Computed values

When rhombohedral ordered YTe0.75S0.25 [R-3m] is calculated with r2SCAN+rVV10, the E_f is -1.73 eV atom⁻¹.
We ran r²SCAN on orthorhombic CaMg14Cu [Amm2] and found that its E_f is 0.03 eV atom⁻¹.